formula & symmetry & functional & remark & formation energy per atom [eV per atom] \\
\hline
MgAg2TeSe4 & Imma & LDA & doubtful: it includes the strain energy of another functional's geometry & -0.30 \\
Co5 Mg1 Ti4 & P4/mmm, No. 123 & PBEsol & - & -0.36 \\
Se4 Si3 & C2/m, No. 12 & TM & doubtful: it includes the strain energy of another functional's geometry & -0.11 \\
WPdTe3Se & P3m1 & AM05 & doubtful: it includes the strain energy of another functional's geometry & -0.01 \\
Al2 As2 In3 P3 & Cm, No. 8 & vdW-DF3-opt2 & doubtful: it includes the strain energy of another functional's geometry & -0.35 \\
PbHgSSe & P3m1 & MACE-MPA-0 (machine-learned potential) & - & -0.24 \\
Tl3Ga5C6 & Pm & r²SCAN & - & 0.98 \\
Be4 Mg2 Se3 Te3 & P3m1, No. 156 & r²SCAN & - & -0.78 \\
Ca1 Rb2 Sn1 Te4 & I-42m, No. 121 & LDA & doubtful: it includes the strain energy of another functional's geometry & -0.90 \\
RuPtGe2Si2 & R-3m & WC & doubtful: it includes the strain energy of another functional's geometry & -0.29 \\
Ge3 Te4 & R-3m, No. 166 & rev-vdW-DF2 & - & -0.06 \\
AsPTe3 & C2/m & PET-OMAD-S+D3(BJ) (machine-learned potential) & - & 0.04 \\
Mg3CdO4 & R-3m & r²SCAN & - & -2.55 \\
Al4 Cu1 Rh2 & R-3m, No. 166 & r²SCAN & - & -0.77 \\
Ag2 Mn2 Ni1 O6 & R-3, No. 148 & rSCAN & not the ground state; doubtful: it includes the strain energy of another functional's geometry & -1.38 \\
Ni8SbP2 & C2/m & PET-OMat-S (machine-learned potential) & - & -0.34 \\